[GGA-PBEsol] Mg2Ge (P-62m), (10-10) surface, 18.5 Å film: electron work function = 3.71 eV
[HSE] Hf₂GaN (P6₃/mmc), (101̄0) face, film thickness 11.0 Å: electron work function = 3.92 eV
[SCAN+rVV10] TiTaAl4 (Cmcm), (010) surface, 6.1 Å film: electron work function = 4.32 eV
[GGA-PBEsol] CoPt2 (Cmcm), (001) surface, 7.6 Å film: electron work function = 5.41 eV